First-principles data

YPS (Pnma) | HSE06 | calculated E_gap 0.86 eV
orthorhombic TaCo₆Al₅ (Cmmm) | r2SCAN | formation energy per atom -0.49 eV/atom
cubic Ca₃Ir₄Si₄ (I-43m) | r2SCAN | relative area of the {100} form in the equilibrium morphology 3 %
cubic Si(CN₂)₂ (Pn-3m), start: r²SCAN | G0W0 from r2SCAN | smallest vertical quasi-particle gap at the G₀W₀ level with an r²SCAN reference 6.99 eV | energy of the minimum direct gap above E_g in r²SCAN-based G₀W₀ 0.00 eV